Simulation summary

Ti2NbVO8 (P2/m) | MACE-MPA-0 (machine-learned potential) | volume per atom 11.3 A^3/atom
ordered Hg0.25Zn0.75S (P3m1, No. 156), under biaxial strain of +2% in the (0001) plane | GGA-PBEsol | volume per atom 21.1 A^3/atom
Mo2NbSiN2 (P4mm, No. 99) | TM | volume per atom 12.1 A^3/atom
W5Al (C2/m, No. 12) | r2SCAN+D3(BJ)+SOC | volume per atom 15.5 A^3/atom
Al3Ag2 (P-3m1, No. 164) | r²SCAN | volume per atom 17.6 A^3/atom
pyrochlore Sn2Bi2O7 | GGA-PBEsol | volume per atom 13.6 A^3/atom
MnRuLaSi2 (I-4m2, No. 119) | MACE-MPA-0 (machine-learned potential) | volume per atom 17.7 A^3/atom
PtW3 (Pm-3n, No. 223), under biaxial strain of +1% in the (001) plane | GGA-PBEsol | volume per atom 15.8 A^3/atom